1. ZrSn2GeSi2N8 [Pm]: LDA (remark: doubtful) direction-averaged hole mass mh (harmonic mean) 8.548 mₑ
2. orthorhombic BaHfS3 [Pnma]: PBEsol direction-averaged hole mass mh (harmonic mean) 0.335 mₑ